Pb4S2SeTe (P-1, no. 2) was studied in HSE06@PBE, where its calculated maximum gap around the Fermi energy equals 0.758 eV and its calculated HOMO-LUMO gap equals 0.758 eV. The (101) face of Bi2O2Te (I4/mmm, no. 139) (thickness t = 3.8 Å) was studied in PBEsol, where its conduction band minimum below the vacuum level equals 3.69 eV. Within LDA, a Ga dopant on a Sn site in SnSi3 (P-4m2, no. 115) (sublattice concentration 1/8) (remark: doubtful: it includes the strain energy of another functional's geometry) is found to have a substitutional energy of -0.03 eV. Within PET-OMat-S (machine-learned potential), HfV2C3 (Immm) is found to have an isotropic aggregate VS of 4.235 km/s and a Debye temperature ΘD from the average sound velocity of 646.0 K. A neutral Ti monovacancy in TiTaAl6 (Cmmm, no. 65) (32-site supercell) was studied in rSCAN, where its near-Fermi-level density of states (DOS, window half-width ≈ 0.4 eV) equals 0.272 states/eV per atom. A neutral Li antisite on the P site in LiNiP2O7 (C2, no. 5) (33-site supercell) was studied in PBEsol, where its near-Fermi-level density of states (DOS, window half-width ≈ 0.4 eV) equals 0.292 states/eV per atom, its spin polarization near the Fermi level equals -44.95 %, its total spin magnetic moment of the cell equals 5.002 μB and its highest spin magnetic moment among all atomic sites equals 1.011 μB. Within HSE06, the (001) surface of BiAsO4 (I41/a) (8.7 Å film) is found to have a calculated band gap of 4.03 eV. An O dopant on a C site (next to 2 Hf and 4 Zr) in HfZr4C2N3 (Cm, no. 8) (sublattice concentration 1/6) was studied in PBEsol, where its near-Fermi-level density of states (DOS, window half-width ≈ 0.4 eV) equals 0.265 states/eV per atom.